Computed values

Al$_4$Co$_8$Fe$_3$Zr (space group #123)
functional: DFT-r2SCAN
mass density: 7.29 g/cm3
energy relative to competing phases: 36 meV/atom
atomisation energy per atom: 4.87 eV per atom
total density of states (TDOS) at E$_F$: 0.21 per eV per atom

Sn2C (space group P-3m1)
functional: DFT-r2SCAN
mass density: 6.60 g/cm3
energy relative to competing phases: 943 meV/atom
atomisation energy per atom: 3.77 eV per atom
total density of states (TDOS) at E$_F$: 0.27 per eV per atom

Al$_4$N$_5$Y (space group #65)
functional: DFT-r2SCAN
mass density: 4.31 g/cm3
energy relative to competing phases: 199 meV/atom
atomisation energy per atom: 5.74 eV per atom

O$_6$Rh$_3$Sc (space group #13), NM calculation
functional: DFT-r2SCAN
mass density: 6.89 g/cm3
atomisation energy per atom: 5.36 eV per atom

Fe$_6$Li$_9$MnO$_{32}$P$_8$ (space group #6)
functional: r2SCAN+U
mass density: 3.48 g/cm3
energy relative to competing phases: 8 meV/atom

FeGa$_2$LiMo$_2$O$_8$ (space group #8)
functional: r2SCAN+U
mass density: 5.70 g/cm3

InMo3N5 (space group Pmm2)
functional: DFT-r2SCAN
mass density: 7.61 g/cm3
energy relative to competing phases: 72 meV/atom
atomisation energy per atom: 5.19 eV per atom
total density of states (TDOS) at E$_F$: 0.23 per eV per atom

Al$_6$MgNb$_6$O$_{18}$ (space group #148)
functional: DFT-r2SCAN
mass density: 4.92 g/cm3
atomisation energy per atom: 6.57 eV per atom

Co$_2$Ge$_2$Mg (space group #139)
functional: DFT-r2SCAN
mass density: 6.49 g/cm3
energy relative to competing phases: 84 meV/atom
atomisation energy per atom: 3.87 eV per atom
total density of states (TDOS) at E$_F$: 0.38 per eV per atom

CdCs$_3$NO$_5$ (space group #2)
functional: DFT-r2SCAN
mass density: 4.39 g/cm3
atomisation energy per atom: 3.32 eV per atom

SiTeS4 (space group C2/m)
functional: r2SCAN+rVV10
mass density: 3.28 g/cm3
energy relative to competing phases: 95 meV/atom
atomisation energy per atom: 3.55 eV per atom

FeS$_5$Y$_2$ (space group #139)
functional: r2SCAN+rVV10
mass density: 4.30 g/cm3
energy relative to competing phases: 321 meV/atom
atomisation energy per atom: 5.03 eV per atom
total density of states (TDOS) at E$_F$: 0.36 per eV per atom